According to r2SCAN+rVV10, Ti4CoAg (P4/mmm) (remark: doubtful: it includes the strain energy of another functional's geometry) has a formation energy per atom of -0.17 eV/atom.
At the r²SCAN level, the S_P defect in Ca2Ni4PAs3 (P-4m2) (1 out of 4) shows a unit cell dimension a of 4.097 Å, a length of lattice vector c of 9.410 Å, an average bond length at the dopant site (4 nearest neighbors) of 2.355 Å and a per-atom volume change ΔV/V_0 of 0.396 %.
At the PBEsol level, Ag3AuIn4O8 (R-3m) shows a polycrystalline shear modulus in the Voigt-Reuss-Hill approximation of 33.34 GPa, a Hill Young's modulus E_H of 91.92 GPa, a C11 of 171.4 GPa, a C12 of 74.65 GPa, a C13 of 94.56 GPa and a C33 of 320.3 GPa.
At the LDA level, the Pb_S[0] defect (site 1 of 5) in Pb8S5Se3 (Pm) (32 atoms per supercell) (remark: doubtful: the moment doesn't fit the electron count, so bands are partly filled on this k-mesh) shows a total spin magnetic moment of the cell of 1.468 Bohr magnetons and a maximum site-projected spin moment of 0.398 Bohr magnetons.
According to HSE06, the Se_O defect (4-fold site) in hexagonal La2O3 (P-3m1) (1 out of 27) (remark: doubtful: it includes the strain energy of another functional's geometry) has a ΔE_sub of 4.64 eV.
According to HSE06, InSnI3 (110) (C2/m) (8.6 Å thick film) has a calculated band gap of 2.72 eV.
At the PBEsol level, the I_S defect (site 4 of 6) in a sheet of Sb3AsS6 (1 out of 18) shows a work function Φ of 4.51 eV.
According to PET-MAD-S 1.6+D3(BJ) (machine-learned potential), an atomically thin sheet of ZnTeMoO6 (P21212) (1L) has a cleavage energy of 0.56 J/m2.